We ran r²SCAN on Cs2Sn2Cl5I (Amm2, orthorhombic) (-1% biaxial strain in the (001) plane) (remark: without LO-TO splitting) and found that its top optical phonon is 254 cm⁻¹.
When SnGe (C2/m) (at 2 GPa) is calculated with PET-MAD-S 1.6 (machine-learned potential) (remark: without LO-TO splitting), the top optical phonon is 272 cm⁻¹.
Experimentally, unstrained TiO2 (rutile, P42/mnm) has a highest zone-centre phonon of 826 cm⁻¹ (single crystal, B2g mode). When brookite titanium(IV) oxide (Pbca, orthorhombic) (+0.8% uniaxial strain along [001]) is calculated with r²SCAN+D3(BJ)-ATM (remark: without LO-TO splitting), the top optical phonon is 861 cm⁻¹.
We ran r²SCAN on NbAu5 (Cmmm, orthorhombic) (remark: without LO-TO splitting) and found that its top optical phonon is 164 cm⁻¹.
When Sn3SiGe4 (Amm2, orthorhombic) (+0.5% biaxial strain in the (100) plane) is calculated with GFN1-xTB (tight binding) (remark: without LO-TO splitting), the top optical phonon is 356 cm⁻¹.
When LaNbSe4 (I41/a) is calculated with MACE-MPA-0 (machine-learned potential) (remark: without LO-TO splitting), the top optical phonon is 241 cm⁻¹.
When Y3RhAl3Sn2 (P-62m, hexagonal) is calculated with HSE12s (remark: without LO-TO splitting), the top optical phonon is 335 cm⁻¹.
When NbVAu2 (P4/mmm, tetragonal) (+1.5% biaxial strain in the (110) plane, other dimensions held) is calculated with HSE (remark: without LO-TO splitting), the top optical phonon is 185 cm⁻¹.
We ran r²SCAN on CoCu5 (Cmmm, orthorhombic) (on the lattice of PdCu5) (remark: without LO-TO splitting) and found that its top optical phonon is 235 cm⁻¹.
When ZrPtCuAl (F-43m) is calculated with HSE (remark: without LO-TO splitting), the top optical phonon is 254 cm⁻¹.
We ran r²SCAN on HfFe5 (F-43m) (+3.6% uniaxial strain along [110]) (remark: without LO-TO splitting) and found that its top optical phonon is 398 cm⁻¹.
When MgAu2AgAl2 (P-3m1, trigonal) is calculated with GGA-PBEsol (remark: without LO-TO splitting), the top optical phonon is 269 cm⁻¹.
When Li2AlF6 (P-3m1, trigonal) is calculated with SevenNet-l3i5 (machine-learned potential) (remark: without LO-TO splitting), the top optical phonon is 643 cm⁻¹.
When Cs2RbIrCl6 (Fm-3m, cubic) is calculated with vdW-DF3-opt2 (remark: without LO-TO splitting), the top optical phonon is 342 cm⁻¹.
We ran BLYP on NbIr2 (I4/mmm, tetragonal) (remark: without LO-TO splitting) and found that its top optical phonon is 156 cm⁻¹.
When MgTiIrGa (F-43m, cubic) is calculated with GGA-PBEsol (remark: without LO-TO splitting), the top optical phonon is 341 cm⁻¹.
When hexagonal vanadium diboride is calculated with N12 (remark: without LO-TO splitting), the top optical phonon is 923 cm⁻¹.
When KInO2 (Pna2_1, orthorhombic) is calculated with r²SCAN (remark: without LO-TO splitting), the top optical phonon is 651 cm⁻¹.
We ran SevenNet-l3i5 (machine-learned potential) on MnCuP4 (P2/m) (remark: without LO-TO splitting) and found that its top optical phonon is 401 cm⁻¹.
When Cd2Zn2SeS3 (C2, monoclinic) is calculated with Stillinger-Weber (force field) (remark: without LO-TO splitting), the top optical phonon is 445 cm⁻¹.
We ran r²SCAN on L12 Pt3Ag (Pm-3m) (+2.4% biaxial strain in the (001) plane, other dimensions held) (remark: without LO-TO splitting) and found that its top optical phonon is 178 cm⁻¹.
When NaCl-type hafnium(IV) carbide is calculated with PET-OMAD-S (machine-learned potential) (remark: without LO-TO splitting), the top optical phonon is 401 cm⁻¹.
When Pd3Cu2Ge (Cmmm, orthorhombic) (-3% uniaxial strain along [010]) is calculated with GGA-PBEsol (remark: without LO-TO splitting), the top optical phonon is 230 cm⁻¹.
When Nb3TaMo4 (P4/mmm) is calculated with HISS (remark: without LO-TO splitting), the top optical phonon is 273 cm⁻¹.